crystal, space group, case, method, remark, result
reaction Al(CH3CH(CH2)CH3)(dmap)* → Al(CH3CH(CH2)CH3)* + dmap* on Al-terminated NiAl(100), -, dmap: 1-dimethylamino-2-propoxide, harmonic transition-state theory on r2SCAN+rVV10//rev-vdW-DF2, the same calculation in rev-vdW-DF2 missed its lab check on barriers; DFT didn't follow the whole path, "log10 of the forward rate constant in s⁻¹ (200 °C) 3.2; log10 of the forward rate constant in s⁻¹ (300 °C) 4.9; log10 of the forward rate constant in s⁻¹ (400 °C) 6.1; log10 of the backward rate constant in s⁻¹ (300 °C, per site at unit coverages) 2.3"
Mg-substituted ZnS in the rocksalt structure (Mg cation-site fraction 16.7%), -, "fully relaxed Zn40Mg8S48 supercell, one special quasi-random structure", HSE06 on r2SCAN+rVV10 geometries, this method missed its lab check, calculated band gap (counting any defect levels) 1.43 eV
monoclinic ZrO2, P21/c, "Ga on Zr's site next to Sc on Zr's site, charge -1, spin 1/2, about C1 symmetry, nucleus: O with 1 Ga at 1.92 Å and 2 Zr at 2.03 to 2.15 Å, 2.73 Å from the atom with the most spin", HSE06, this charge is never the stable one, net p spin on the atom (in its PAW sphere) 0.016 electrons
amorphous 5:1:6 indium-gallium-zinc oxide, -, "O atom (bonded to 2 In and 1 Zn; to 3 In and 1 Zn without the defect; 3.24 Å from the defect) at an O vacancy (charge 0; the missing O was bonded to 3 In; nearest metals In at 1.5 Å, In at 2.2 Å, In at 2.6 Å, In at 3.5 Å and Zn at 3.5 Å)", r²SCAN, such values missed their lab check; a learned potential made the glass; includes a lasting rearrangement of the glass, quadrupole coupling C_Q of ¹⁷O 1.97 MHz; field-gradient asymmetry η 0.39
a-In-Ga-O (cation ratio In:Ga = 3:1), -, "O atom (bonded to 3 In at 2.01 to 2.11 Å), undefected host, quenched structure no. 7", HSE06 on r2SCAN geometries, such values missed their lab check; a learned potential made the glass, quadrupole coupling C_Q of ¹⁷O 5.96 MHz
"NH2/H-terminated GaN(10-10) (NH2 on every top Ga, H on every top N) with 2.0 NH2 nm⁻² exchanged for Br", -, "reaction NH2(surface) + HBr(g) → Br(surface) + NH3(g), cell area 0.99 nm²", HSE06//r2SCAN+rVV10, not checked against measurements, mean reaction energy (from zero up to this coverage) -1.17 eV; mean reaction energy (from 1.0 per nm² up to this coverage) -1.16 eV
thermal Co(EtCp)2 + H2O ALD process for Co on the Co(0001) surface, -, "doses: 10 Pa for 2 s then 100 Pa for 10 s, with 5 s purges", a mean-field microkinetic model on RPBE//rev-vdW-DF2 (worse than guessing on published processes), "this model missed its lab check; the model has no sink for the precursor's carbon, so any that stays limits growth; saturation is unsure, as dense layers rebuild the surface; no growth of Co; that may be false, as this functional puts deposition too far uphill", net Co growth per cycle (100 °C) 0.00 atoms/nm²; net Co growth per cycle (200 °C) 0.00 atoms/nm²; net Co growth per cycle (300 °C) 0.00 atoms/nm²
wz-AlN alloyed with As at an anion fraction of 2.08%, -, "zero stress, Al48N47As supercell, homogeneous polarization switching via the layered hexagonal phase", PBEsol, the same calculation in r2SCAN+rVV10 missed its lab check; real films switch at far lower fields, intrinsic coercive field from the path's steepest slope (forward) 28.1 MV/cm; intrinsic coercive field from the path's steepest slope (backward) 28.1 MV/cm
isolated Zr atom on a suspended pristine 1T-PtS2 monolayer, -, -, r2SCAN+rVV10, "not checked against measurements; may not be converged; at its deepest site the atom has taken the place of one Pt, which it pushed off", barrier to pass through the sheet from its deepest site 2.66 eV
rutile SnO2, -, "complex of a vacancy on the Sn sublattice and a Ta-for-Sn substitution, charge -2, spin 1/2, about C1 symmetry, nucleus: Sn with 6 O at 2.02 to 2.08 Å, 2.07 Å from the atom with the most spin", HSE06, the isotropic part lacks core polarization, isotropic ¹¹⁹Sn hyperfine coupling a 241 MHz; axial ¹¹⁹Sn hyperfine coupling b (A∥ = a + 2b) 5.45 MHz
abstraction reaction Cl + Rh(Me-amd)(CO)2 → HCl + Rh(CH3NC(CH3)NCH2)(CO)2 (gas phase), -, "Me-amd: N,N'-dimethylacetamidinate", ωB97M-V//ωB97X-D3(BJ), this method missed its lab check on transition metals' reaction enthalpies, reaction enthalpy at 298 K -74.3 kJ/mol; Gibbs energy of reaction at 100 °C and 1 bar -80.3 kJ/mol; Gibbs energy of reaction at 200 °C and 1 bar -82.4 kJ/mol; Gibbs energy of reaction at 300 °C and 1 bar -84.6 kJ/mol; Gibbs energy of reaction at 400 °C and 1 bar -86.9 kJ/mol
"OH-covered m-HfO2(001) with 7.6 nm⁻² bridge-bonded OH, after one-for-one Br-for-OH exchange of 1.9 OH nm⁻²", -, "reaction OH(surface) + HBr(g) → Br(surface) + H2O(g), cell area 1.05 nm²", HSE06//r2SCAN+rVV10, not checked against measurements, mean reaction energy (from zero up to this coverage) -0.11 eV; mean reaction energy (from 0.9 per nm² up to this coverage) -0.16 eV
CO on InP(100)(2×2) terminated by P dimers carrying one H per dimer, -, "undissociated, 0.72 molecules/nm²", HSE06-D3//r2SCAN+rVV10, "not checked against measurements; at best metastable, as a reacted form is lower in r2SCAN+rVV10; a bond of the surface opens", adsorption energy (negative if bound) -0.07 eV
interstitial Ge atom close to the interface of HfO2/SiO2 with Si0.75Ge0.25(001) pseudomorphically strained to Si, -, "0.3 Å into the Si0.75Ge0.25 from interface 4, the lower (001) face of Si0.75Ge0.25 against SiO2, bonded to 3 Ge + 2 Si at charge +2, bonded to 1 Ge + 1 H + 1 Si at charge -1", HSE06, one site in one model; one charge is only metastable; the defect moves or rebonds away from this site; this method missed its lab check; includes rebonding, mass-weighted displacement ΔQ between the charge states (+2/0) 11.9 amu^½ Å
amorphous 2:3:1 indium-gallium-zinc oxide, -, "O atom (of a hydroxyl; neighbours Ga at 1.90 Å (which has 4 O), In at 2.25 Å (6 O), Zn at 2.25 Å (5 O); H at 0.970 Å; 0.97 Å from the defect) at an O vacancy holding two H (charge +2; as one H on metal and a hydroxyl; the missing O was bonded to 1 In, 2 Ga and 1 Zn; nearest metals Ga at 1.8 Å, Ga at 2.3 Å, In at 2.4 Å, Zn at 2.8 Å and Ga at 3.4 Å)", r²SCAN, "not checked against measurements; a learned potential made the glass; without the cell's charged background, about 0.2 eV higher per unit of positive charge; with the core hole its sign may differ", initial-state O 1s binding-energy shift (relative to its element's mean in the defect-free film) 1.59 eV; initial-state O 1s binding-energy shift (relative to the same atom without the defect) 2.14 eV
amorphous In-Zn oxide (In:Zn = 1:2), -, "O atom (bonded to 2 In and 2 Zn; 3.29 Å from the defect) at interstitial H (charge +1; as a hydroxyl; nearest metals Zn at 2.4 Å, Zn at 2.5 Å, In at 2.7 Å, In at 2.7 Å and Zn at 3.0 Å)", r²SCAN, such values missed their lab check; a learned potential made the glass, quadrupole coupling C_Q of ¹⁷O -1.79 MHz; field-gradient asymmetry η 0.39
ZnSe, -, "Ag-for-Zn substitution, charge -1, atom: Se with 3 Zn at 2.40 Å and 1 Ag at 2.59 Å, 2.6 Å from the defect", r²SCAN, -, Bader charge of Se (ground state) -0.76 e; change in the Bader charge of Se (from the perfect crystal) 0.04 e
a free-standing (001) film of 6 cation layers cut from monoclinic (P21/c) Hf0.5Zr0.5O2, -, "Hf and Zr in alternate planes, 2×1 cell, bare, doped with 1 Si for Hf per 53 Å² cell, dopants in the second cation layer at the face with the lower vacuum level before doping", one-shot HSE06 on r2SCAN+rVV10 orbitals and geometries, the same calculation in r2SCAN+rVV10 missed its lab check, segregation energy from the film's middle (negative if favorable) -0.060 eV per Si
"3C-SiC:Ti (F-43m, [Ti] = 3.0×10²¹ cm⁻³, 6.25% of C sites)", -, "ordered neutral dopants, r2SCAN lattice parameters of the pristine host, site symmetry 3m, spin-orbit coupling neglected", LAK on r2SCAN geometries, not checked against measurements; the valence band edge is ill-defined, shift on doping of the lowest level into which the valence band edge splits -0.496 eV; spectral weight of the lowest level into which the valence band edge splits 39 %; shift on doping of the second-lowest level into which the valence band edge splits -0.451 eV; spectral weight of the second-lowest level into which the valence band edge splits 22 %; shift on doping of the third-lowest level into which the valence band edge splits 1.207 eV; spectral weight of the third-lowest level into which the valence band edge splits 22 %
SiO adsorbed on Si-terminated Mo3Si(110) precovered with 11.8 O per nm², -, 1.35 nm² cell, RPBE//rev-vdW-DF2, "the same calculation in rev-vdW-DF2 missed its lab check on clean surfaces; the surface itself rearranges; the layer rearranges into a higher form than its reference, and a lower one may exist; the layer has a lower arrangement that the search missed", adsorption energy (negative if bound) -1.48 eV; change in adsorption energy from the clean surface (positive if weaker) 0.68 eV
H2 adsorbed on Al/Sc-terminated Al3Sc(111) precovered with 8.6 CH3 per nm², -, 1.16 nm² cell, r2SCAN+rVV10//rev-vdW-DF2, the same calculation in rev-vdW-DF2 missed its lab check on clean surfaces; it binds differently on the clean surface, change in adsorption energy from the clean surface (positive if weaker) 0.24 eV
reaction HfHCpCl* → HfHCl* + (Cp)* on Hf/N-terminated HfN(100), -, -, optB88-vdW//rev-vdW-DF2, "the same calculation in rev-vdW-DF2 missed its lab check; close to its periodic image, so may depend on the cell's size; a much lower path may exist; DFT didn't follow the whole path", activation barrier from the adsorbed reactant 1.40 eV
zinc-blende GaAs, F-43m, "Ir on Ga's site, charge +1, spin 1/2, about C3v symmetry, nucleus: As with 4 Ga at 2.45 to 2.46 Å, 6.22 Å from the atom with the most spin, mean of 3 alike", HSE06, sensitive to the k-mesh; the isotropic part lacks core polarization; in a test radical the isotropic part was over 25% off the all-electron value, principal ⁷⁵As hyperfine value (smallest in size) 32.0 MHz; principal ⁷⁵As hyperfine value (middle in size) 32.8 MHz; principal ⁷⁵As hyperfine value (largest in size) 49.8 MHz
SiH3CH3* → SiH2CH3* + H* on Ni/Si-terminated NiSi(111) with 5.2 preadsorbed CH3 per nm², -, A = 1.16 nm², r2SCAN+rVV10//rev-vdW-DF2, the same calculation in rev-vdW-DF2 missed its lab check on clean surfaces' barriers; any barrier to entering the layer is left out; DFT didn't follow the whole path, energy of the transition state relative to the gas-phase reactant 0.14 eV
fluorine-passivated Si0.5Ge0.5(100)-2×1 surface with a single F bonded to every dimer atom, -, "etch step F2(g) → F (on a further Ge and a further Si) + F (on the site's neighbour Si), with the surface's Ge-Si parted (the first reaction of F2 near the Ge-Si dimer bond of (*Ge)(*Si)(*SiF)GeF), at a site with one Ge that starts bonded to F at 1.75, Si at 2.40, Si at 2.47 and Ge at 2.44 Å, 1.22 nm² cell", HSE06-D3(BJ)//r2SCAN+rVV10, r2SCAN+rVV10 missed its lab check on barriers; another bond may react more easily; one random arrangement of the alloy; the saddle may be that of another motion, activation barrier (from the adsorbed state) -0.04 eV; transition-state energy (relative to the separated reactants) -0.04 eV; reverse barrier 6.33 eV; overall barrier (largest rise from any state to a later one) 0.00 eV
a-In-Ga-O (cation ratio In:Ga = 1:5), -, "O atom (bonded to 1 In and 2 Ga; 3.39 Å from the defect) at an O vacancy holding one H (charge +1; as H on metal; the missing O was bonded to 4 Ga; nearest metals Ga at 1.9 Å, Ga at 2.1 Å, Ga at 2.5 Å, Ga at 2.7 Å and Ga at 3.0 Å)", LAK on r2SCAN geometries, such values missed their lab check; a learned potential made the glass; the structure isn't a minimum in HSE06; includes a lasting rearrangement of the glass, quadrupole coupling C_Q of ¹⁷O 5.06 MHz
C, #227, "complex of N on a lattice site and Be on a lattice site, charge +1, spin 1, about C3v symmetry, nucleus: Be with 1 N at 1.59 Å and 3 C at 1.71 Å, part of the defect, 1.71 Å from the atom with the most spin", DD-PBE0 on HSE06 geometries, -, isotropic ⁹Be hyperfine coupling a 2.39 MHz; axial ⁹Be hyperfine coupling b (A∥ = a + 2b) 1.77 MHz; quadrupole coupling eQVzz/h of ⁹Be -0.54 MHz; net spin on the atom (in its Voronoi cell) 0.213 electrons
Ge-H bond oxidation by H2O2 in water (SiGe cluster model Ge(SiH3)(OH)2-H), -, "1 M etchant, +3 explicit H2O, multi-step oxidation", ωB97M-V/SMD//B3LYP-D4, this method missed its lab check; ωB97M-V's barriers for Ge and SiGe are far above those from measured etch rates, "Gibbs energy barrier at 25 °C (largest rise from the reactants or any minimum reached first) 148.6 kJ/mol; log10 of the Eyring rate per bond in s⁻¹ (25 °C, 1 mol/L of etchant) -13.2; log10 of the second-order Eyring rate constant per bond in L mol⁻¹ s⁻¹ (25 °C, dilute limit) -13.2"
zinc-blende GaP, F-43m, "interstitial As, charge -1", PBEsol, "from a small supercell, whose images affect the defect strongly", distance from As to P (the 4th nearest P) 3.13 Å; stretching force constant between As and P (the 4th nearest P) 1.5 eV/Å²
Hf diffusion along the coincidence interface of Ru(0001) with Ti-terminated TiN(111), -, "matched at 16:13 surface cells, rotated by 13.9°, TiN strained by 0.3% and 0.3%", r²SCAN, this method missed its lab check; an idealized interface, segregation energy from its most stable site in bulk Ru (negative if bound) -0.30 eV
the gas-phase protolysis Mo((CH3)3CN)2(N(CH3)2)2 + H2O2 → Mo((CH3)3CN)2(N(CH3)2)(OOH) + HN(CH3)2, -, -, ωB97M-V//ωB97X-D3(BJ), this method missed its lab check on activation energies, "activation enthalpy at 298 K (from separated reactants, singlet path) -13.1 kJ/mol"
gaseous GaMe2(iPr), -, name: isopropyldimethylgallium, binary-encounter-Bethe (BEB) theory on Hartree-Fock orbitals with an ωB97M-V threshold, this method missed its lab check, peak total electron-impact ionization cross section 17.4 Å²